Calculated properties

monoclinic hafnium oxide in P2₁/c, C_{O} center, 4-coordinate O site, mean O–Hf bond length 2.20 Å, spin-only moments 0 μB (charge 0) and 1 μB (charge -1) | r²SCAN (remark: one charge is never the lowest (negative U); the spin is unsure; a lower electronic state was found; one vibration describes it poorly; from an extrapolated curve; such values missed their lab check) | Huang–Rhys S of the final charge state -1 after a vertical transition at the geometry of charge state 0: 100
alpha-quartz SiO2 in P3221, Ga on Si's site next to interstitial H, net spin 0 μB at charge 0 and 1 μB at charge -1 | HSE (remark: it has rearranged away from the named sites; one charge is never the lowest (negative U); one vibration describes it poorly; from an extrapolated curve; such values missed their lab check) | Huang–Rhys S of the final charge state -1 after a vertical transition at the geometry of charge state 0: 81